Simulation summary

pristine cobalt (0001) substrate, reacted COS (split into CO (on Co) and S (on Co)), surface concentration Γ = 1.19 nm⁻²
functional: r2SCAN on r2SCAN+rVV10 geometries
remark: other products may be lower
work function Φ of the adsorbate/substrate system: 5.51 eV

bare Cu(111), adsorbed product of the step Cu(acac)2 → Cu(acac)* + acac*, coverage 1.14 per nm²
functional: r2SCAN on r2SCAN+rVV10 geometries
remark: the product may have lower forms
work function Φ of the adsorbate/substrate system: 3.62 eV